[DFT-r2SCAN] TlAc(SeO4)2 (C2/m): effective mass of electrons = 0.68 m_0
[DFT-r2SCAN] RhSbTe (P21/c): average Bader volume per Rh atom = 18.8 Å^3, average Bader volume per Sb atom = 23.6 Å^3, average Bader volume per Te atom = 27.1 Å^3
[DFT-r2SCAN] Ca2Tl2N (P-3m1): calculated SOC-corrected band gap = 0.00 eV
[DFT-r2SCAN] Y3RhAg (C2/m): bandwidth of hyperbolic dispersion = 0.00 eV, absorptive part ε2 of the interband dielectric function averaged from 800 to 2500 nm = 38
[r2SCAN+rVV10] Sr2RhAs (Amm2): Drude plasma frequency = 1.95 eV, r.m.s. Fermi speed = 3.42 ×10⁵ m/s, interconnect figure of merit ρλ = 50.2 ×10⁻¹⁶ Ω m², lowest Drude plasma frequency = 1.00 eV, maximum plasma frequency = 3.04 eV, electrical resistivity times electron mean free path (ρ·λ) for transport along the best axis = 23.4 ×10⁻¹⁶ Ω m²
[DFT-r2SCAN] AcCdSi (Imma): volume-normalized absorption cross section of a small nanosphere in water (400–700 nm) = 15 μm²/μm³, volume-normalized absorption cross section of a small nanosphere in water (700–1350 nm) = 6.2 μm²/μm³
[r2SCAN shifted to the HSE06 gap] Cs3TeF8 (I-42m): refractive index at 589 nm (E ⊥ c) = 1.50, refractive index for 589 nm light polarised parallel to the c-axis = 1.44
[DFT-r2SCAN] LaAg5 (P6/mmm): Im ε_inter at ħω = 0.5 eV = 44, Im ε_inter at ħω = 0.75 eV = 41, Im ε_inter at ħω = 1 eV = 30, Im ε_inter at ħω = 1.25 eV = 29, Im ε_inter at ħω = 1.5 eV = 24, Im ε_inter at ħω = 2 eV = 11
[r2SCAN+rVV10] AlSe (C2/m): effective mass of holes in the a direction = 0.55 m_0, b-axis hole mass mh,b = 1.5 m_0, effective hole mass along the ab-plane normal = 30 m_0
[r2SCAN+SOC] Na2In(CO3)(PO4) (P21/m): bandgap (r2SCAN, SOC included) = 3.70 eV
[DFT-r2SCAN] BiGa2SbO8 (Cmmm): effective mass of electrons = 0.19 m_0
[r2SCAN+rVV10] Mg5InBi4 (C2/m): Drude plasma frequency = 2.60 eV, r.m.s. Fermi speed = 7.14 ×10⁵ m/s, interconnect figure of merit ρλ = 55.1 ×10⁻¹⁶ Ω m², lowest Drude plasma frequency = 1.00 eV, maximum plasma frequency = 3.65 eV, electrical resistivity times electron mean free path (ρ·λ) for transport along the best axis = 28.7 ×10⁻¹⁶ Ω m²